Simulation summary

r²SCAN+SOC run on La3Pd(110) surface (space group Cmcm), 11.0 Å thick film finished: density of states within about 0.4 eV of the Fermi level = 1.236 states/eV per atom
r2SCAN run on IrPtSi4 (space group Fddd), Sb substituting for Si, 1 in 16 finished: density of states within about 0.4 eV of the Fermi level = 0.179 states/eV per atom
r2SCAN run on NbRu2Al (space group Fm-3m), Pt substituting for Al, 1 in 8 finished: density of states within about 0.4 eV of the Fermi level = 0.349 states/eV per atom
PBEsol run on In3GaBi4 (space group P-43m), point defect Ge_Ga, on 1 of 4 sublattice sites finished: density of states within about 0.4 eV of the Fermi level = 0.518 states/eV per atom
HSE06 run on Mg3La3AuIn2 (space group P31m), neutral point defect V_In, 27-site supercell finished: density of states within about 0.4 eV of the Fermi level = 0.630 states/eV per atom
HISS run on TaVMo8Si6 (space group C2) finished: density of states within about 0.4 eV of the Fermi level = 0.448 states/eV per atom
OFR2 run on ZrTi2AgN (space group P4/mmm), Hf substituting for Zr, 12.5% Hf finished: density of states within about 0.4 eV of the Fermi level = 0.776 states/eV per atom
LDA run on FeNiGa2 (space group P4/mmm) finished: density of states within about 0.4 eV of the Fermi level = 0.588 states/eV per atom
PBEsol run on Eu2Rh2Al8SiGe3 (space group I4mm) finished: density of states within about 0.4 eV of the Fermi level = 0.635 states/eV per atom, spin polarisation near the Fermi level = 63.47 %, largest spin moment on one atom = 6.518 μB, energy of mixing from EuRhAl4Si2 and EuRhAl4Ge2 in the P4/mmm structure = 0.416 meV/atom
PBEsol run on VIr3 (space group Pm-3m), point defect Ta_V, on 1 of 8 sublattice sites finished: density of states within about 0.4 eV of the Fermi level = 0.615 states/eV per atom
PBEsol run on Pd2NiZn (space group P4/mmm) finished: density of states within about 0.4 eV of the Fermi level = 1.000 states/eV per atom
N12 run on In3Ga2PSb4 (space group R3m), Bi substituting for Sb (site 2 of 4), 1 in 16 finished: density of states within about 0.4 eV of the Fermi level = 0.104 states/eV per atom
PBEsol run on Mg2RuCoSb2 (space group C2/c), neutral point defect V_Co, 24-site supercell finished: density of states within about 0.4 eV of the Fermi level = 0.591 states/eV per atom, net spin moment of the cell = 0.000 μB, largest spin moment on one atom = 0.000 μB
EV93 run on TiCuGeSi (space group P4/nmm) finished: density of states within about 0.4 eV of the Fermi level = 0.450 states/eV per atom
PBEsol run on HfTi2Co2Li3 (space group Ama2) finished: density of states within about 0.4 eV of the Fermi level = 0.789 states/eV per atom, energy of mixing from Hf3Co2Li3 and Ti3Co2Li3 in the P-62m structure = 14.92 meV/atom
r²SCAN+rVV10 run on FeNiB (space group Pmma), neutral Fe vacancy (11-fold site), 36-atom cell finished: density of states within about 0.4 eV of the Fermi level = 0.587 states/eV per atom, spin polarisation near the Fermi level = -51.74 %, net spin moment of the cell = 30.93 μB, largest spin moment on one atom = 2.848 μB
HSE06 run on SrMg6Zn4 (space group P-6m2), neutral Mg vacancy (11-fold site), 33-atom cell finished: density of states within about 0.4 eV of the Fermi level = 0.351 states/eV per atom
PBEsol run on TiNbV (space group P4/nmm), neutral point defect v_V, 24-site supercell finished: density of states within about 0.4 eV of the Fermi level = 1.459 states/eV per atom
LDA run on TaNb3W2C3 (space group P3m1), neutral point defect W_Ta, 36-site supercell finished: density of states within about 0.4 eV of the Fermi level = 0.402 states/eV per atom
PBEsol run on Fe3PtNi4 (space group I4/mmm), neutral point defect Ni_Pt, 32-site supercell finished: density of states within about 0.4 eV of the Fermi level = 0.850 states/eV per atom, spin polarisation near the Fermi level = -55.44 %, net spin moment of the cell = 45.86 μB, largest spin moment on one atom = 2.831 μB
HSE12s run on Cu3Sn (space group P6_3/mmc), point defect W_Cu, on 1 of 18 sublattice sites finished: density of states within about 0.4 eV of the Fermi level = 0.275 states/eV per atom
PBEsol run on Hf3W2Ti3Si8 (space group Pm) finished: density of states within about 0.4 eV of the Fermi level = 0.521 states/eV per atom
HSE12 run on La2Pt4NiGa3 (space group C222) finished: density of states within about 0.4 eV of the Fermi level = 0.370 states/eV per atom
r2SCAN run on Y6BiSe5 (space group C2/m), point defect Cl_Se (site 2 of 3), on 1 of 15 sublattice sites finished: density of states within about 0.4 eV of the Fermi level = 0.445 states/eV per atom
HISS run on V3W3N4 (space group P4mm), neutral N vacancy (site 1 of 4), 40-atom cell finished: density of states within about 0.4 eV of the Fermi level = 0.391 states/eV per atom
HSE06 run on ZrAuZn2 (space group F-43m) finished: density of states within about 0.4 eV of the Fermi level = 0.286 states/eV per atom
r2SCAN run on Ba3YFe2O9 (space group P-3m1), neutral point defect Ba_i, 30-site supercell finished: density of states within about 0.4 eV of the Fermi level = 0.057 states/eV per atom, net spin moment of the cell = 16 μB, largest spin moment on one atom = 3.748 μB
r²SCAN+SOC run on Sc3Hf5N8 (space group R-3m), neutral Sc-on-Hf antisite (site 2 of 3), 32-atom cell finished: density of states within about 0.4 eV of the Fermi level = 0.235 states/eV per atom
PBEsol run on BaIrS2 (space group Cmcm) finished: density of states within about 0.4 eV of the Fermi level = 0.455 states/eV per atom, highest zone-centre vibration of the computed cell = 401.9 cm⁻¹
OFR2 run on Ru2Al3 (space group I4/mmm), point defect Cr_Al (next to 6 Al and 8 Ru), on 1 of 15 sublattice sites finished: density of states within about 0.4 eV of the Fermi level = 0.430 states/eV per atom, spin polarisation near the Fermi level = 19.62 %, net spin moment of the cell = 2.31 μB, largest spin moment on one atom = 2.294 μB
HSE06 run on Hf6CN (space group P-31c), point defect Zr_Hf, on 1 of 24 sublattice sites finished: density of states within about 0.4 eV of the Fermi level = 0.524 states/eV per atom
PBEsol run on C15 TiCr2, point defect Si_Cr, on 1 of 16 sublattice sites finished: density of states within about 0.4 eV of the Fermi level = 0.822 states/eV per atom